Computed values

c-boron monoarsenide by r²SCAN+rVV10 => bulk modulus 143 GPa [experiment: bulk modulus 148 GPa (cubic)]